Calculated properties

## LaZn (Pm$\bar{3}$m, no. 221)
GGA-PBEsol results
volumetric mass density: 6.763 g cm⁻³
average nearest-neighbour interatomic distance: 3.194 Å
unit cell dimension a: 3.688 Å
La-site bond length averaged over the 8 nearest neighbours: 3.194 Å
observed: a = 3.76 Å (B2)

## WC-type MoC
r2SCAN meta-GGA results
out-of-plane (c-axis) ρλ product: 20.10 10⁻¹⁶ Ω m²